DFT results

| Compound | System | Method | Remark | Vertical ionization energy [eV] | Adiabatic ionisation potential (AIP) [eV] | EA (adiabatic) [eV] |
|---|---|---|---|---|---|---|
| gaseous MoO2I2 | name: diiododioxomolybdenum | PBE0-D3(BJ)//ωB97X-D3(BJ) | not checked against measurements | 9.79 | 9.81 | 2.85 |